SiCO4 (P1)
functional: DFT-HSE06
energy of mixing from SiO2 and CO2 in the P1 structure: 31.52 meV/atom